r2SCAN+rVV10 gives a (130) slab of orthorhombic CdSmCsSe3 (#63) a surface formation energy of 0.43 J m-2.
r2SCAN predicts that a (10-13) slab of θ-dinickel silicide (no spin) has a surface formation energy of 1.99 J m-2.
r2SCAN+rVV10 gives a (100) slab of tetragonal Be4CdTe5 (#82) a surface formation energy of 0.67 J m-2.
r2SCAN+rVV10 gives a (10-12) slab of hexagonal NbTiB4 (#191) a surface formation energy of 2.84 J m-2.
r2SCAN gives a (001) slab of monoclinic NaK2BP2 (#12) a surface formation energy of 0.36 J m-2.
r2SCAN gives a (101) slab of β-Ti2Se a surface formation energy of 1.50 J m-2.
r2SCAN gives a (001) slab of monoclinic Ir2CoTe6 (#12) (no spin) a surface formation energy of 0.20 J m-2.
r2SCAN predicts that a (114) slab of tetragonal SnZn4Hg4Mg7S16 (#82) has a surface formation energy of 0.43 J m-2.
r2SCAN+rVV10 gives the (010) surface of NbWS4 (Pmmn) a surface formation energy of 0.20 J m-2.
r2SCAN gives a (11-23) slab of rhombohedral IrY3O6 (#148) (remark: may be polar) a surface formation energy of 1.48 J m-2.
r2SCAN+rVV10 gives a (11-1) slab of monoclinic EuRbAsSe3 (#14) a surface formation energy of 0.39 J m-2.
r2SCAN+rVV10 gives the (22-1) surface of Cd3TeS2 (Cc) a surface formation energy of 0.59 J m-2.
r2SCAN+rVV10 predicts that the (001) surface of TlSbP2S6 (P21) has a surface formation energy of 0.31 J m-2.
r2SCAN+U gives the (101) surface of CuMg2V2O8 (P21/c) a surface formation energy of 0.88 J m-2.
r2SCAN+rVV10 predicts that the (130) surface of CsAgZrTe3 (Cmcm) has a surface formation energy of 0.38 J m-2.
r2SCAN predicts that a (11-21) slab of trigonal Al6Ni5 (#164) (no spin) has a surface formation energy of 1.98 J m-2.
r2SCAN predicts that a (100) slab of cubic zinc nitrate (Zn(NO3)2) (#205) has a surface formation energy of 0.29 J m-2.
r2SCAN predicts that a (10-10) slab of rhombohedral Ta11PtN12 (#155) has a surface formation energy of 2.55 J m-2.
r2SCAN+rVV10 gives a (100) slab of orthorhombic perovskite bismuth indate (#33) a surface formation energy of 1.12 J m-2.
r2SCAN gives a (0001) slab of hexagonal GaHf2C (#194) a surface formation energy of 2.21 J m-2.
r2SCAN+rVV10 predicts that a (01-12) slab of rhombohedral boron subarsenide (B6As) (#166) has a surface formation energy of 2.59 J m-2.
r2SCAN predicts that the (111) surface of LiMgPd2 (Fm-3m) has a surface formation energy of 1.38 J m-2.
r2SCAN gives a (015) slab of orthorhombic MgLa2BaO5 (#71) a surface formation energy of 0.87 J m-2.
r2SCAN gives the (105) surface of HoRh2Ge2 (I4/mmm) a surface formation energy of 1.36 J m-2.